PBE+U run on Fe2P3O10 (space group P21/m) finished: magnetic moment per atom = 0.00 μ_B/atom
DFT (LDA) run on CoFeMnNi (space group Pmm2, orthorhombic), +1.6% biaxial strain in the (001) plane (remark: doubtful: the cells may be in different spin or electronic states, so their differences needn't come from the stated change) finished: magnetic moment per atom = 0.46 μ_B/atom [measured: unstrained CoFeMnNi (fcc, Fm-3m): saturation moment per atom 0.19 μB (as-cast, not at 0 K)]